Computed values

F2 on clean MgO(100), coverage 0.71 per nm², reacted: split into 2 × F (on Mg), 1 F-F bond opened by r²SCAN+rVV10 → non-local dispersion part of the adsorption energy -0.10 eV
ClF3 on the bare (001) surface of TiSi2 in the C54 structure, coverage 0.64 per nm², reacted: split into Cl (on Ti) and 3 × F (on Ti), 3 Cl-F bonds opened by r²SCAN+rVV10 (remark: the thin slab distorts; the surface is metastable, as it has a lower form) → non-local dispersion part of the adsorption energy -0.21 eV
hexafluorobutadiene adsorbed on bare rutile SnO2(110), coverage 0.78 per nm², intact by r²SCAN+rVV10 (remark: electrons probably enter the slab's conduction band, so it's sensitive to the cell and method; a lower structure may have been missed) → non-local dispersion part of the adsorption energy -0.50 eV
HCl adsorbed on AlN(10-10) with one OH on each top Al and one H on each top N, coverage 1.08 per nm², reacted: split into Cl (unbound) and H (on O), 1 Cl-H bond opened by r²SCAN+rVV10 (remark: the surface is metastable, as it has a lower form) → non-local dispersion part of the adsorption energy -0.16 eV
HCl on the fluorinated (001) surface of monoclinic HfO2 carrying 7.6 bridging F atoms per nm², coverage 0.95 per nm², reacted: split into Cl (on Hf) and H (on O), 1 Cl-H bond opened by r²SCAN+rVV10 (remark: one of several forms of this termination; the surface is metastable, as it has a lower form) → non-local dispersion part of the adsorption energy -0.19 eV
ZnMe2 adsorbed on Ir(111), with a quarter layer of O in fcc hollows (2×2), coverage 0.98 per nm², reacted: split into ZnCH3 (on Ir) and CH3 (on Ir), 1 Zn-C bond opened by r²SCAN+rVV10 → non-local dispersion part of the adsorption energy -0.49 eV
Si2H6 adsorbed on bare Pt(111), coverage 0.94 per nm², reacted: split into 2 × SiH (on Pt) and 4 × H (on Pt), 4 Si-H and 1 Si-Si bonds opened by r²SCAN+rVV10 → non-local dispersion part of the adsorption energy -0.54 eV
SbI3 on clean Cu(111), coverage 1.14 per nm², reacted: split into Sb (on Cu) and 3 × I (on Cu), 3 I-Sb bonds opened by r²SCAN+rVV10 → non-local dispersion part of the adsorption energy -0.97 eV
PH3 on clean Ti(0001), coverage 0.84 per nm², reacted: split into P (on Ti) and 3 × H (on Ti), 3 P-H bonds opened by r²SCAN+rVV10 (remark: the slab's magnetism is unchecked; the slab's magnetism is probably much exaggerated) → non-local dispersion part of the adsorption energy -0.23 eV